Computed values

The recoil ejection of HfCl from the surface of hydroxylated monoclinic HfO2(001), with 7.6 bridging OH per nm², then modified (OH replaced by Cl: 5.7 per nm²) (kick along the outward normal to the group HfCl as a whole with ligands that it shared with its neighbours, which has 4 Hf-O, 1 Hf-Cl and 1 Cl-Hf bonds to the surface and whose Hf lies 2.52 Å below the highest atom, 1.06 nm² cell at 0 K, one trajectory after a recoil of 13.77 eV) was studied in r2SCAN molecular dynamics (remark: may be off, as the trajectory didn't conserve energy well), where its θ of ejected HfCl₂O (from the normal, on clearing the surface) equals 20 °, its tangential translational energy of the HfCl₂O fragment as it breaks free of the surface equals 0.03 eV, its internal (rotational + vibrational) kinetic energy of the ejected HfCl₂O as it comes clear equals 0.37 eV, its slab kinetic energy as HfCl₂O clears the surface equals 3.01 eV and its largest substrate-atom displacement u_max at the instant the emitted HfCl₂O gets clear equals 4.14 angstrom.